Calculated properties

HSE06 gives the neutral O interstitial in tetragonal BaZnGa2Al (space group No. 119) (cell size N_atoms = 25) a N(E) within ~0.4 eV of E_F of 0.287 states/eV per atom.

HSE06 predicts that a substitutional Ir impurity at the Zr site in tetragonal zirconium oxide (1 out of 16) has a computed widest band gap in the vicinity of the Fermi level of 2.258 eV, a computed HOMO-LUMO gap of 2.258 eV, a total magnetic moment per cell of 1 Bohr magnetons and a maximum spin magnetic moment on a single atom of 0.591 Bohr magnetons. Experiment gives undoped ZrO2 (tetragonal, P42/nmc) a band gap of 5.8 eV.

r2SCAN predicts that a (100)-oriented surface of monoclinic Sc5GeSe5 (space group No. 12) (film thickness 11.4 Å) has a surface formation energy of 1.31 J m-2.

MACE-MPA-0 (machine-learned potential) gives a substitutional P impurity at the Si site (site 6 of 6) in rhombohedral SnGe3Si6 (space group No. 160) (1 out of 42) (remark: doubtful) a substitution energy E_sub of 0.11 eV.

AM05 gives a neutral H interstitial in Cs2HfBrI5 (space group I4mm) (36-atom cell) (remark: doubtful) a total magnetic moment per cell of 1 Bohr magnetons.

r2SCAN predicts that a neutral Te vacancy defect (site 3 of 4) in monoclinic Sn2Ge3SeTe4 (space group No. 8) (30 atoms per supercell, pure elements as reference) (remark: doubtful: it includes the strain energy of another functional's geometry) has a formation energy of 2.08 eV.

PET-OMAD-S (machine-learned potential) predicts that a neutral C vacancy in Ti3NbC2N2 (space group Cmmm) (32-atom cell, from the pure elements) has a formation energy of 0.67 eV.

PBEsol predicts that a (100)-oriented surface of tetragonal HfWO4 (space group No. 129) (film thickness 5.3 Å) (remark: doubtful: the cells may differ in a second way, such as a distortion that only some of them made, so their differences needn't come from the stated change) has a surface formation energy of 1.81 J m-2.

PBEsol gives a (10-10)-oriented film of Cu2Al (slab thickness ca. 11 Å, Miller indices {211} in the underlying cubic lattice, In substitution at the outermost Al positions) an electron work function of 4.38 eV.

MACE-MPA-0 (machine-learned potential) gives the (11-20) surface of MnFe3Co3 (space group R3m) (6.1 Å film) a surface formation energy of 2.53 J m-2.

r2SCAN-L gives a (110)-oriented surface of tetragonal Ta2MoPd (space group No. 123) (film thickness 11.4 Å) an electron work function of 4.53 eV.

HSE06 gives a (010)-oriented surface of monoclinic Ag4Al3 (space group No. 8) (film thickness 4.4 Å) an electron work function of 4.42 eV.